First-principles data

* AuSc$_{2}$NaO$_{4}$ (C2/m, no. 12), -2.4% uniaxial strain along [100]: PBE cell volume per atom 14 Å3/atom
* VWN2 (Amm2), -1.5% uniaxial strain along [001]: PBEsol cell volume per atom 9 Å3/atom
* GaInN$_{2}$ (P3m1, no. 156): LDA cell volume per atom 13 Å3/atom
* AlGa$_{3}$O$_{6}$ (Cm, no. 8): PBE+D3(BJ) cell volume per atom 11 Å3/atom